At the HSE level, Te replacing one S atom in an isolated Janus WSSe monolayer of 2H type (remark: not checked against measurements) shows a formation energy when neutral (from solid Te and α-S) of 1.11 eV.
According to r2SCAN+rVV10, As_Ga in free-standing monolayer GaSe (remark: a lower bound, as the guest's own compounds aren't counted; not checked against measurements) has a formation energy when neutral (Ga-rich, with As from solid As) of 2.46 eV and a formation energy when neutral (Se-rich, with As from solid As) of 1.20 eV.
According to r2SCAN+rVV10, Mg_B–V_N complex in free-standing monolayer h-BN (remark: depends on the cell's size; not checked against measurements) has a formation energy when neutral (from hcp Mg, α-B and N2 gas) of 8.07 eV.
According to r2SCAN+rVV10, substitutional Si on the W site next to S vacancy in freestanding 2H-WS2 monolayer (remark: a lower bound, as the guest's own compounds aren't counted; not checked against measurements) has a formation energy when neutral (W-rich, with Si from diamond-structure Si) of 4.27 eV and a formation energy when neutral (S-rich, with Si from diamond-structure Si) of 2.99 eV.
At the rev-vdW-DF2 level, the Ta_W defect in freestanding single-layer 2H-WSe2 at −2% biaxial strain (remark: depends on the cell's size; a carrier spreads over the cell; not checked against measurements) shows a formation energy when neutral (from bcc Ta and bcc W) of -0.49 eV.
According to HSE, F_Se point defect in unsupported puckered 2D GeSe (remark: not checked against measurements) has a formation energy when neutral (from F2 gas and solid Se) of -1.21 eV.
According to HSE, In at the P site of monolayer black phosphorus (free-standing) (remark: not checked against measurements) has a formation energy when neutral (from solid In and black P) of 0.92 eV and a formation energy when neutral (with P from the monolayer itself and the rest from the elements) of 0.93 eV.
At the rev-vdW-DF2 level, OH on As's site in free-standing monolayer arsenene (buckled honeycomb) (remark: depends on the cell's size; not checked against measurements) shows a formation energy when neutral (from O2 gas, H2 gas and solid As) of -0.92 eV and a formation energy when neutral (with As from the monolayer itself and the rest from the elements) of -0.80 eV.
At the rev-vdW-DF2 level, Si_Ge point defect in unsupported puckered 2D GeS (remark: not checked against measurements) shows a formation energy when neutral (from diamond-structure Si and diamond-structure Ge) of 0.55 eV.
According to r2SCAN+rVV10, substitutional As on the Se site in freestanding 1T-SnSe2 monolayer (remark: not checked against measurements) has a formation energy when neutral (from solid As and solid Se) of 1.93 eV.
At the HSE level, substitutional In on the S site in freestanding 1T-SnS2 monolayer (remark: the same atoms are lower as another defect; a lower bound, as the guest's own compounds aren't counted; not checked against measurements) shows a formation energy when neutral (Sn-rich, with In from solid In) of 1.42 eV and a formation energy when neutral (S-rich, with In from solid In) of 2.10 eV.
At the rev-vdW-DF2 level, N adatom on a freestanding 1T-phase HfSe2 monolayer (remark: the same atoms are lower as another defect; not checked against measurements) shows a formation energy when neutral (from N2 gas) of 2.92 eV.
According to HSE, a neighbouring Nb_Mo + O_Se defect pair in a free-standing 2H-MoSe2 monolayer (remark: not checked against measurements) has a formation energy when neutral (from bcc Nb, O2 gas, bcc Mo and solid Se) of -2.00 eV.
At the rev-vdW-DF2 level, an adatom of Ni on the S face on free-standing monolayer MoSSe (Janus 2H) (remark: not checked against measurements) shows a formation energy when neutral (from fcc Ni) of 1.38 eV.
According to HSE, the Ni adatom on freestanding monolayer 2H-MoS2 under 4% biaxial tensile strain (remark: a hybrid suits the metal reservoir poorly; not checked against measurements) has a formation energy when neutral (from fcc Ni) of 1.33 eV.
At the HSE level, a single platinum atom adsorbed on a suspended GaS monolayer (remark: a hybrid suits the metal reservoir poorly; not checked against measurements) shows a formation energy when neutral (from fcc Pt) of 1.88 eV.
At the HSE level, intralayer interstitial Co in free-standing monolayer HfS2 (1T phase) (remark: the same atoms are lower as another defect; a hybrid suits the metal reservoir poorly; not checked against measurements) shows a formation energy when neutral (from hcp Co) of 1.04 eV.
At the r2SCAN+rVV10 level, interstitial Cl inside the layer in free-standing monolayer ZrNCl (β) (remark: the same atoms are lower as another defect; not checked against measurements) shows a formation energy when neutral (from Cl2 gas) of 4.50 eV.